{"compound": "amorphous Ga-Zn oxide (Ga:Zn = 1:5)", "system": "Ga atom (bonded to 4 O; 3.22 Å from the defect) at an O vacancy with one H 2.8 Å away (charge -1; as H on metal; the missing O was bonded to 1 Ga and 2 Zn; the metals nearest to the vacant site are Zn at 1.5 Å, Ga at 1.6 Å, Zn at 1.9 Å, Zn at 3.2 Å and Zn at 3.5 Å)", "method": "HSE06 on r2SCAN geometries", "remark": "such values missed their lab check; a learned potential made the glass; metals trap two of the electrons, and in HSE06 such forms are almost never as stable as charge +1", "quadrupole interaction constant C_Q of the ⁷¹Ga nucleus [MHz]": 15.4}
{"compound": "amorphous In-Ga-O with In:Ga = 1:5", "system": "Ga atom (bonded to 4 O; 3.90 Å from the defect) at interstitial H (charge -1; as H on metal; nearest metals Ga at 1.6 Å, Ga at 2.3 Å, Ga at 2.4 Å, Ga at 2.8 Å and Ga at 3.0 Å)", "method": "LAK on r2SCAN geometries", "remark": "such values missed their lab check; a learned potential made the glass; usually not the lowest form at this charge", "quadrupole interaction constant C_Q of the ⁷¹Ga nucleus [MHz]": -8.4}